- YCuAl (space group Pnma): DFT (r2SCAN) mean Bader basin volume (Y) 16.3 Å³, mean Bader basin volume (Cu) 24.4 Å³, mean Bader basin volume (Al) 16.9 Å³
- triclinic Ca4Mn3SbO12 (space group P-1): r²SCAN+U mean Bader basin volume (Ca) 11.1 Å³, mean Bader basin volume (Mn) 6.9 Å³, mean Bader basin volume (Sb) 8.6 Å³, mean Bader basin volume (O) 12.2 Å³